Calculated properties

Formula & Space group & System & Theory & Theoretical electronic band gap [eV] \\
\hline
monoclinic Ba6O5F(010) surface & #12 & film thickness 17.4 Å & HISS & 0.00 \\
CdHgSeTe & Pmc21 & (010) surface, 7.7 Å film & DFT-LDA & 0.87 \\